When FeMn4Ta5 (space group P4/mmm) is calculated with HSE06, the spin polarisation near the Fermi level is 21.65 % and the maximum local spin moment is 2.025 μB. When cobalt substituting for vanadium in N4VZr3 (space group R-3m) (1 in every 4 substituted) is calculated with PBEsol, the spin polarisation near the Fermi level is 13.64 %. When germanium substituting for nickel (site 1 of 2) in La438 (space group I4/mmm) (1 in every 6 substituted) is calculated with r2SCAN (remark: doubtful), the spin polarisation near the Fermi level is 6.56 %. We ran LDA on lead substituting for silicon (site 2 of 2) in CaMn4Si4Zr (space group P4/mmm) (1 in every 16 substituted) (remark: doubtful: the average over energy may be far from the value at the Fermi level itself, and can even change the other way) and found that its spin polarisation near the Fermi level is -8.83 %. We ran HISS on the (10-10) surface of CoIn (space group P6/mmm) (10.4 Å film) (remark: doubtful) and found that its spin polarisation near the Fermi level is 7.49 %. When vanadium substituting for indium in InNi3 (space group P6_3/mmc) (25% V doping) is calculated with r2SCAN, the spin polarisation near the Fermi level is -9.59 %, the total spin magnetic moment of the cell is 0.371 μB and the maximum local spin moment is 0.197 μB. When cobalt substituting for calcium in CaCu2O3 (space group Pmmn) (1 in every 8 substituted) is calculated with r2SCAN, the spin polarisation near the Fermi level is -10.20 % and the maximum local spin moment is 2.580 μB. We ran r2SCAN on the CaCo4In6(001) surface (space group I-42m) (9.5 Å thin film) (remark: doubtful) and found that its spin polarisation near the Fermi level is 1.09 %. We ran r2SCAN on chromium substituting for platinum in fluorite-type PtSn2 (space group Fm-3m) (1 in every 8 substituted) (remark: doubtful) and found that its spin polarisation near the Fermi level is -1.37 %. When the FeRu3Sc4(100) surface (space group I4/mmm) (11.2 Å thin film) is calculated with r²SCAN+rVV10 (remark: doubtful), the spin polarisation near the Fermi level is -13.50 %. When CeIn4Pd (space group Cmcm) is calculated with r2SCAN (remark: doubtful: differences from other cells or methods may come from unequal k-meshes, smearings or other settings), the spin polarisation near the Fermi level is 37.48 %. We ran r2SCAN on hafnium substituting for nickel in nickel aluminate (space group I4_1/amd) (1 in every 4 substituted) and found that its spin polarisation near the Fermi level is -99.90 % and its total spin magnetic moment of the cell is 4 μB.